HSE06 on r2SCAN geometries predicts that an O atom (bonded to 1 In and 2 Ga at 1.83 to 2.08 Å) in amorphous InGaZnO4 with a low mass density of 5.53 g cm⁻³ (undefected host, quenched structure no. 4) (remark: such values missed their lab check; a learned potential made the glass) has a ¹⁷O C_Q of 5.88 MHz.
LAK on r2SCAN geometries gives an O atom (bonded to 3 In; to 3 In and 1 Ga without the defect; 3.58 Å from the defect) at an O vacancy (charge +2; the missing O was bonded to 2 In, 1 Ga and 1 Zn; nearest metals Zn at 1.9 Å, Ga at 2.0 Å, In at 2.4 Å, In at 2.6 Å and Ga at 3.3 Å) in non-crystalline In–Ga–Zn oxide with [In]:[Ga]:[Zn] = 2:1:2 (remark: such values missed their lab check; a learned potential made the glass) a ¹⁷O C_Q of 2.48 MHz.
r2SCAN with semicore states predicts that an O atom (bonded to 2 In and 1 Ga at 1.82 to 2.08 Å) in non-crystalline In–Ga–Zn oxide with [In]:[Ga]:[Zn] = 4:1:1 (undefected host, quenched structure no. 2) (remark: such values missed their lab check; a learned potential made the glass) has a ¹⁷O C_Q of 3.83 MHz.